First-principles data

[r2SCAN + Kubo-Greenwood on PBEsol geometries] a-Ti60Si15N25, melt-quenched, frozen ions (remark: this method missed its lab check on glasses; quenched so fast that a real film may be bonded otherwise; a learned potential made the glass): residual resistivity = 224 μΩ cm
[r2SCAN+rVV10] α-cristobalite SiO2(101) with 4.9 single silanols per nm², band of the bend of OH bonded to Hf and Si (one mode per cell) at the reacting site after the step O-HfCl3* + Me2NNH2 → O-HfCl2(NHNMe2)* + HCl (earlier: HfCl4 binds at O-H and loses Cl as HCl), 1.6 nm² cell (remark: the product may have lower forms): share of the named motion in the band = 60 %